Computed values

* Sr2GeO4 (P-3m1): r2SCAN bulk modulus 72 GPa
* ScCu3Ga2 (P63/mmc): r2SCAN formation energy -0.32 eV per atom
* Mg2Co2In (P4/mbm): r2SCAN volume 16.8 Å³ per atom
* langasite-type La3Ga5SnO14: r2SCAN bulk modulus 138 GPa
* Bi3SbS6 (P21/m), (100) surface: r²SCAN+rVV10 surface energy 0.29 J/m²
* MnPt12Sn3 (P4/mmm): r2SCAN (remark: the magnetic order is undecided) net magnetic moment 0.32 μB per atom
* AlSe (aluminium monoselenide) (R3m): r2SCAN density 3.38 g/cm³, energy above competing phases 2 meV/atom, cohesive energy 3.90 eV/atom
* PbSe (lead monoselenide) (Pm-3m), (310) surface: r²SCAN+rVV10 (remark: perhaps lowered by a distortion) surface energy 0.32 J/m²
* CuGaSe2 (P-4m2): HSE06 calculated least direct gap 0.95 eV, density 5.47 g/cm³, energy above competing phases 13 meV/atom [observed: CuGaSe2 (I-42d): band gap = 1.68 eV (bulk); CuGaSe2 (chalcopyrite, I-42d): density = 5.56 g/cm³]
* Y4GeTe3 (Pm-3m): r2SCAN volume 28.4 Å³ per atom
* GdPdSi3 (P2/m): r²SCAN+rVV10 density 6.46 g/cm³, energy above competing phases 42 meV/atom, cohesive energy 5.31 eV/atom, states at Fermi level 0.21 per eV per atom
* Sr3Al2Ge2 (Immm): r²SCAN, for the best-conducting or the mean polarisation photon energy at which transitions between bands give an ε2 of 1 for the best-conducting or the mean polarisation 0.74 eV, energy of the lowest plasmon for the best-conducting or the mean polarisation 0.69 eV
* Cs3B3Se10 (P-1): HSE06, on the structure from r²SCAN+rVV10, of the electrons alone, at long wavelengths birefringence in HSE06 0.458, refractive index in HSE06 2.133
* La3SiN (Pnma): r2SCAN width of the hyperbolic range of photon energy 0.00 eV, chroma C* 5, lightness L* 73, redness a* 0.00, yellowness b* 5, least plasma energy over polarisations 1.98 eV
* CsIn3O5 (Pnma): r2SCAN shear modulus 35 GPa, Young's modulus 92 GPa
* Y4IrTe(201) surface (Pnma): r2SCAN surface energy 0.87 J/m²
* CaY2Te4 (Pnma): r2SCAN volume 33.5 Å³ per atom
* NaHoSe2 (R-3m): r2SCAN shear modulus 29 GPa, Young's modulus 71 GPa
* LaNi2Si2 (C2/c): r2SCAN volume 16.6 Å³ per atom
* ZnIn2SnO6 (R3): HSE06 volume 12.0 Å³ per atom
* ErRh2Si2(105) surface (I4/mmm): r2SCAN surface energy 1.84 J/m²
* NbIBr3(031) surface (Immm): r²SCAN+rVV10 surface energy 0.14 J/m²
* SiC4N4H10 (C2/c): r2SCAN volume 7.8 Å³ per atom
* Ba2AsCl (I41/amd): HSEsol formation energy -1.90 eV per atom
* cubic SrVO3, double counting: following, kelvin: 600: r²SCAN+DMFT at 600 K magnetic ions' share of the states at the poorer edge of the gap by DMFT, taken as 0 if there is no gap or a wide band sets it 0.00 %
* SnVO4 (Cmmm): r²SCAN+U density 5.91 g/cm³, energy above competing phases 27 meV/atom
* AgZn2GaTe4 (Cm): HSE06 calculated least direct gap 0.60 eV
* Dy2Hg3 (R-3m): r2SCAN formation energy -0.48 eV per atom
* Ag2CdGeS4 (Pmn21): HSE06 volume 23.3 Å³ per atom
* Ag2Al2SeS3 (C2): HSE06 formation energy -0.87 eV per atom
* Nd2C2S(101) surface (C2/c): r2SCAN surface energy 0.75 J/m²
* Tb2Co2In (Cmmm): r2SCAN bulk modulus 75 GPa